{"formula": "substitutional chlorine impurity (Cl_O) in amorphous In-Ga-Zn-O of composition In:Ga:Zn = 4:2:3", "case": "3-fold O site, pre-defect bonds to In of 2.10/2.11/2.18 Å", "xc": "DD-PBE0", "remark": "a learned potential made the glass; not checked against measurements; one site in one model; may include the glass's own relaxation; includes a lasting rearrangement of the glass", "(1+/1-) thermodynamic transition level below the conduction band edge [eV]": -0.59}
{"formula": "wurtzite AlN", "sg": "P63mc", "case": "complex of a vacancy on the N sublattice and Ca incorporated on the Al sublattice, defect charge of 0", "xc": "r²SCAN", "remark": "such values missed their lab check, which had only other elements", "initial-state Al 2p core-level binding energy shift relative to the pristine crystal, averaged over 2 atoms at 2.4 Å from the defect center (lower value of 2 inequivalent site types at that distance) [eV]": 0.55, "initial-state ΔE_B(Al 2p) w.r.t. perfect crystal (one atom at r = 2.4 Å from defect center, higher-valued of 2 site types at this r) [eV]": 0.60, "initial-state contribution to the Al 2p XPS binding-energy shift from the pristine crystal, averaged over 2 atoms 3.3 Å from the defect centre [eV]": -0.18}